Simulation summary

the (010) surface of monoclinic (P21/c) HfO2, with water at a chemical potential of -1.0 eV from a free molecule's energy at 0 K, lowest termination found | r²SCAN+rVV10 (remark: this method missed its lab check) | surface energy: 1.04 J/m²
coincidence interface of Cu(111) with two sheets of graphene, graphene strained by -1.5% and -1.5% to fit a 12:13 surface-cell match at 16.1° rotation | r²SCAN+rVV10 (remark: not checked against measurements; an idealized interface) | work of cleaving inside the Cu, leaving its interfacial layer attached: 3.25 J/m²